Simulation summary

Task: estimate the r2SCAN+SOC result for a neutral antimony vacancy (V_Sb) (next to 4 In) in In3GaPSb3 [R3m] (periodic cell with 32 atoms).
Answer: density of electronic states g(E) within roughly 0.4 eV on either side of the Fermi level 0.136 states/eV per atom

Q: What does r2SCAN meta-GGA give for NbVB2 [Pm]?
A: The density of electronic states g(E) within roughly 0.4 eV on either side of the Fermi level is 0.285 states/eV per atom and the mixing enthalpy with respect to Cmcm NbB and Cmcm VB is 49.57 meV per atom.